Simulation summary

1. TiNb3Ir4Co4 in Imm2, #44: DFT (r2SCAN) formation energy -0.4 eV/atom
2. Ta4Mo3 in C2/m, #12: MACE-MPA-0 (machine-learned potential) formation energy -0.2 eV/atom
3. Ge8SeS3Te4, sheet: rMS-RPBEl (remark: doubtful: it includes the strain energy of another functional's geometry) formation energy -0.1 eV/atom
4. TaW6 in I4/mmm, #139: DFT (r2SCAN) formation energy -0.1 eV/atom
5. Mn3CoSi in P213, #198: PET-OMat-S (machine-learned potential) formation energy -0.3 eV/atom
6. Na2TlPO4 in I-42m, #121: PBEsol+D3(BJ) (remark: doubtful: it includes the strain energy of another functional's geometry) formation energy -2.0 eV/atom
7. α-Ga2O3 in R-3c: LAK (remark: doubtful: it includes the strain energy of another functional's geometry) formation energy -2.2 eV/atom [experiment: Ga2O3 (C2/m): formation enthalpy -259.9 kcal/mol (298 K)]
8. Ti4VGa5 in P4/mmm: SevenNet-0 (machine-learned potential) formation energy -0.5 eV/atom
9. PdFeCu3Ni2 in P1: BEEF-vdW (remark: doubtful: it includes the strain energy of another functional's geometry) formation energy 0.0 eV/atom
10. TcP3 in Pnma, #62: DFT-PBEsol formation energy -0.5 eV/atom
11. NaBaBO3 in C2/m, #12: WC formation energy -2.8 eV/atom
12. RbClF in I4/mmm, #139: DFT (r2SCAN) formation energy -2.0 eV/atom
13. Cd2Hg2ZnSe4S in Cm, #8: PBEsol+D3 (remark: doubtful: it includes the strain energy of another functional's geometry) formation energy -0.4 eV/atom
14. Cd5ZnO6 in C2/m, #12: hybrid DFT (HSE06) formation energy -1.1 eV/atom
15. ordered Ba0.8Ca0.2Te in R-3m, #166: DFT (r2SCAN) formation energy -2.1 eV/atom
16. In3AsSSe2 in Pmn21, #31: DFT (r2SCAN) formation energy -0.6 eV/atom